Simulation summary

Q: What does GGA-PBEsol give for cubic As₄GeS₈ (F4̄3m, no. 216) (at 4.5 gigapascals)?
A: The energy at which optical absorption first reaches 10 per micrometre is 1.586 eV, the reflectance R at λ = 589 nm is 38.18 %, the index of refraction at 589 nm is 4.147, the extinction coefficient k at 589 nm is 0.585, the index of refraction at 193 nm is 1.341 and the extinction coefficient k at 193 nm is 2.333.

Q: What does GAM give for orthorhombic HgMg₃Se₂Te₂ (Amm2, no. 38)?
A: The energy at which optical absorption first reaches 10 per micrometre is 2.253 eV, the reflectance R at λ = 589 nm is 24.75 %, the index of refraction at 589 nm is 2.939, the extinction coefficient k at 589 nm is 0.326, the index of refraction at 193 nm is 2.001 and the extinction coefficient k at 193 nm is 2.138.